Calculated properties

* HfZr₂CN₂(0 1 0) surface (space group Immm), d_slab = 9.2 Å: revPBE DOS within ~0.2 eV of E_F 0.246 states/eV per atom
* rutile GeO₂, Liᵢ⁰ center, 24-atom supercell, O-rich conditions: PW91 (remark: doubtful: it includes the strain energy of another functional's geometry) E_f 0.75 eV
* In₃Sb₃SeS₅Te₃, ultrathin sheet: DFT (LDA) (remark: doubtful: it includes the strain energy of another functional's geometry) mixing energy relative to isostructural InSbSe₂Te and InSbS₂Te sheets 4.350 meV per atom
* HfSiC2 (space group R3m), neutral Si vacancy, 28-atom cell: DFT (PBE) net spin magnetic moment per cell 2 Bohr magnetons, maximum local spin moment 0.126 Bohr magnetons
* HfTaS2Se2 (space group P2/m), sheet, 2 layers: PBE+D3(BJ) cleaving energy 0.54 J m⁻²
* tetragonal SrHfO3 (space group I4/mcm), (100) surface, 11.4 Å film: MACE-MPA-0 (machine-learned potential) surface energy per unit area 1.19 J m⁻²
* BP (space group Fmm2), sheet, 5 layers: rev-vdW-DF2 average nearest-neighbor distance ⟨d_NN⟩ 1.855 Å, geometric thickness (center to center of the outermost atoms) 14.41 Å, average spacing between neighboring layers 3.600 Å
* HfVN₂ (space group P6̄m2): PET-OMat-S (machine-learned potential) volume 12.2 Å³/atom
* MgMnTe₂ (space group P3m1), V_Te⁰ center (site 6 of 6), 36-atom cell, μ_i = μ_i(pure element): DFT (PBEsol) E_f 3.57 eV
* Ag3In2BiO6 (space group C2/m), (010) surface, 5.1 Å film: DFT (PBEsol) E_vac − E_VBM 4.90 eV
* AlBNP (space group P-6m2): r²SCAN+rVV10 calculated maximum bandgap in the neighbourhood of the Fermi energy 0.530 eV, calculated HOMO-LUMO gap 0.530 eV
* GaAl2P2As (space group P3m1), (11-20) surface, 3.9 Å film: DFT (r2SCAN) (remark: doubtful: it includes the strain energy of another functional's geometry) surface energy per unit area 0.72 J m⁻²